| Formula | Space group | Case | Method | Remark | Result |
|---|---|---|---|---|---|
| NbO2 (niobium dioxide) | - | 2D sheet | revPBE | - | average DOS within approximately ±0.2 eV of the Fermi level 0.785 states/eV per atom |
| CuO (copper(II) oxide) | P42/mmc | (001)-plane biaxial strain: -2.25% | DFT-PBEsol | - | average DOS within approximately ±0.2 eV of the Fermi level 0.566 states/eV per atom; average Fermi velocity 2.955 10⁵ m/s |
| AgAu2 | P63/mmc | - | DFT-PBE | - | average DOS within approximately ±0.2 eV of the Fermi level 0.251 states/eV per atom |
| NbTaO2Se2 | - | 2D sheet | WC | - | average DOS within approximately ±0.2 eV of the Fermi level 0.483 states/eV per atom |
| Al2CuAg | P-6m2 | -1.5% (0001) biaxial strain, out-of-plane dimension fixed | DFT-PBE | - | average DOS within approximately ±0.2 eV of the Fermi level 0.229 states/eV per atom; mean in-plane normal stress in the tension-positive convention -3.893 GPa |
| SnTaSr2O6 | P4/mmm | - | RPBE | doubtful | average DOS within approximately ±0.2 eV of the Fermi level 0.185 states/eV per atom |
| Sb4PAs3 | Pmm2 | cell parameters taken from In4PAs3 | SCAN | - | average DOS within approximately ±0.2 eV of the Fermi level 0.495 states/eV per atom |
| PdPtSi2 | Pmn21 | +1.2% [100] uniaxial strain | revPBE | - | average DOS within approximately ±0.2 eV of the Fermi level 0.248 states/eV per atom; energy difference ΔE with respect to the unstrained lattice 0.637 meV/atom; uniaxial stress (+ tensile, − compressive) 1.260 GPa |
| Al5Co2Ru3 | P2/m | - | r²SCAN+rVV10 | - | average DOS within approximately ±0.2 eV of the Fermi level 0.572 states/eV per atom |
| Pb5NiHf | P4/mmm | - | DFT-PBE | - | average DOS within approximately ±0.2 eV of the Fermi level 0.661 states/eV per atom |
| TaZrTe4 | P-3m1 | - | rev-vdW-DF2 | - | average DOS within approximately ±0.2 eV of the Fermi level 0.565 states/eV per atom |
| WHfO4 | Cmmm | -1% [001] uniaxial strain | DFT-PBE | - | average DOS within approximately ±0.2 eV of the Fermi level 0.723 states/eV per atom; energy difference ΔE with respect to the unstrained lattice 0.600 meV/atom; uniaxial stress (+ tensile, − compressive) -1.874 GPa |
| Ta2Nb3N5 | C2/m | - | DFT-r2SCAN | - | average DOS within approximately ±0.2 eV of the Fermi level 0.381 states/eV per atom |
| VHfO4 | P4/mmm | - | LAK | - | average DOS within approximately ±0.2 eV of the Fermi level 0.091 states/eV per atom; spin polarization around the Fermi energy 99.35 %; maximum site-projected spin moment 1.103 Bohr magnetons |
| SnCuNi | P3m1 | - | DFT (LDA) | - | average DOS within approximately ±0.2 eV of the Fermi level 0.558 states/eV per atom |
| KTi2TaO6 | P4mm | at 15 GPa | DFT-r2SCAN | not the ground state | average DOS within approximately ±0.2 eV of the Fermi level 0.148 states/eV per atom; spin polarization around the Fermi energy 66.31 %; maximum site-projected spin moment 1.196 Bohr magnetons |
| Ga4NPAs2 | Pmm2 | - | PBE+D3(BJ) | doubtful | average DOS within approximately ±0.2 eV of the Fermi level 0.196 states/eV per atom |
| CuGeO2 | P4/nmm | - | DFT (LDA) | - | average DOS within approximately ±0.2 eV of the Fermi level 0.272 states/eV per atom |
| ZnNi | R-3m | - | DFT (LDA) | - | average DOS within approximately ±0.2 eV of the Fermi level 0.693 states/eV per atom |
| delta-tungsten mononitride | P-6m2 | - | revPBE | - | average DOS within approximately ±0.2 eV of the Fermi level 0.509 states/eV per atom; average Fermi velocity 7.110 10⁵ m/s |
| B2 ruthenium aluminide | - | - | DFT-PBE | - | average DOS within approximately ±0.2 eV of the Fermi level 0.811 states/eV per atom; average Fermi velocity 5.463 10⁵ m/s |
| MgOsYLa | F-43m | - | DFT-r2SCAN | - | average DOS within approximately ±0.2 eV of the Fermi level 0.666 states/eV per atom; average Fermi velocity 4.658 10⁵ m/s |
| W3Re | P2/m | +2% biaxial strain in the (001) plane | DFT-PBE | - | average DOS within approximately ±0.2 eV of the Fermi level 0.740 states/eV per atom; average Fermi velocity 5.815 10⁵ m/s; energy difference ΔE with respect to the unstrained lattice 20.13 meV/atom; mean in-plane normal stress in the tension-positive convention 9.966 GPa |
| ZrTiNb2N4 | C2/m | +1% uniaxial strain along [100] | DFT-PBEsol | - | average DOS within approximately ±0.2 eV of the Fermi level 0.355 states/eV per atom |
| InAuK2I6 | P4/mmm | pressurized to 4 GPa | DFT-PBE | doubtful | average DOS within approximately ±0.2 eV of the Fermi level 0.102 states/eV per atom |
| TiN | Fm-3m | on the lattice of HfN | DFT-PBE | - | average DOS within approximately ±0.2 eV of the Fermi level 0.549 states/eV per atom; average Fermi velocity 5.750 10⁵ m/s |
| Ta2VC3 | P-3m1 | -2.4% uniaxial strain along [0001], other dimensions held | DFT-PBEsol | - | average DOS within approximately ±0.2 eV of the Fermi level 0.398 states/eV per atom |
| MnGa2S4 (manganese thiogallate) | - | 2D sheet, biaxial in-plane strain ε = +2.25% | PBE+rVV10L | - | average DOS within approximately ±0.2 eV of the Fermi level 0.270 states/eV per atom; spin polarization around the Fermi energy 19.37 %; maximum site-projected spin moment 3.999 Bohr magnetons |
| AgInO | P4/mmm | - | DFT-PBEsol | - | average DOS within approximately ±0.2 eV of the Fermi level 0.194 states/eV per atom; average Fermi velocity 6.108 10⁵ m/s; elastic stiffness c11 89.30 GPa; elastic stiffness c12 78.22 GPa; elastic stiffness c13 59.47 GPa; elastic stiffness c33 210.3 GPa |
| CaF2-type cobalt disilicide | - | - | RPBE | - | average DOS within approximately ±0.2 eV of the Fermi level 0.361 states/eV per atom; average Fermi velocity 7.190 10⁵ m/s |
| NiPdPtFe | Pmmm | -1% [001] uniaxial strain | optB86b-vdW | - | average DOS within approximately ±0.2 eV of the Fermi level 0.928 states/eV per atom; average Fermi velocity 2.840 10⁵ m/s; spin polarization around the Fermi energy -59.34 %; maximum site-projected spin moment 3.150 Bohr magnetons |
| VMoH | Cm | - | DFT-PBE | - | average DOS within approximately ±0.2 eV of the Fermi level 0.400 states/eV per atom; average Fermi velocity 5.388 10⁵ m/s |